DFT results

We ran HSE03 on GeSi2N4 (space group R3m) and found that its calculated band gap is 3.6 eV. We ran PET-OMat-S (machine-learned potential) on Cs2In2Br3F3 (space group R3m) (+2.4% biaxial strain in the (0001) plane) and found that its ΔE vs. the undeformed cell is 2.775 meV per atom and its average in-plane normal stress (+ tensile, − compressive) is 0.573 GPa. We ran PET-OMat-S (machine-learned potential) on Ba2Pd4PGe3 (space group P4mm) and found that its cell volume per atom is 21 Å³ per atom. When Si3N4 (space group I-43d) (on the lattice of Ge3N4) is calculated with HSE06@PBE, the calculated band gap is 3.9 eV. In experiments on unstrained Si3N4 (amorphous), the band gap is 5.0 eV (approximate value). We ran vdW-DF2 on Mo4S5Se3 (space group Cm) (-3.6% biaxial strain in the (100) plane) and found that its hole eff. mass (directional harmonic avg.) is 1.241 m₀, its ΔE vs. the undeformed cell is 36.66 meV per atom and its average in-plane normal stress (+ tensile, − compressive) is -7.964 GPa. We ran GGA-PBE on Ba2ZrSnO6 (space group Fm-3m) (-0.75% uniaxial strain along [111]) and found that its CBM effective mass is 0.46 m₀. We ran LDA on CdSc2S4 (space group Aem2) and found that its CBM effective mass is 1.25 m₀. We ran PBE0@PBE on In2GaAlO6 (space group P-6m2) (+3.6% biaxial strain in the (0001) plane) and found that its calculated band gap is 3.8 eV.